the aqueous cleavage of the Ga-As bond of Ga(OH)2(H2O)-AsH2 (a cluster model of GaAs) by acetic acid, 3 further explicit waters, etchant at 1 mol/L, a path on which the metal first binds the new group; PBE0-D3(BJ)/SMD//B3LYP-D4 (remark: this method missed its lab check; in ωB97M-V/SMD it lies below a neighboring minimum, so is no barrier from that side; includes the metal's uptake of water; the metal may hold too few waters); Gibbs energy of activation for TS1 measured from the separated reactants (Ga-O formation and H transfer, 25 °C): -11.8 kJ mol⁻¹